According to RPBE, Ta substituting for Mo at the (112)[1-10] symmetric tilt grain boundary in C11b MoSi2 (one solute atom per 0.82 nm²) (remark: not checked against measurements) has a min E_seg vs. substitutional solute in bulk MoSi2 (E_seg < 0: segregation favored) of -0.68 eV.